Calculated properties

[HSE06 ΔSCF on r²SCAN geometries] a-InGaZnO4, Ga atom (with a share of the trapped electrons; neighbours O at 1.86, 1.87 and 1.99 Å; nearest metal Zn at 2.34 Å; 3.66 Å from the defect) at interstitial H (charge -1; as a hydroxyl; nearest metals Zn at 2.4 Å, Zn at 2.5 Å, Zn at 2.6 Å, In at 2.6 Å and Ga at 2.8 Å) (remark: not checked against measurements; a learned potential made the glass; it may ionize in a larger cell; metals trap two of the electrons, and in HSE06 such forms are almost never as stable as charge +1; without the cell's charged background, about 0.2 eV higher per unit of positive charge): Ga 2p core-level shift (CLS) from the mean Ga binding energy in the pristine film = -0.80 eV
[r²SCAN ΔSCF on HSE06 geometries] SiO2/GaN stack with interfaces on the polar GaN faces, Ga atom (bonded to 3 N at 1.97 to 2.12 Å and 1 Ga at 2.63 Å; 1.8 Å from the defect's centre; 6.2 Å into the GaN from the interface at the Ga face (0001) of GaN) at an N vacancy (charge -1; 5.9 Å into the GaN from the interface at the N face (000-1) of GaN) in a stack (remark: atoms' shifts narrowly missed their lab check; one small model of the interface): Ga 2p binding energy minus its average over interior sites of the GaN without the defect = -0.75 eV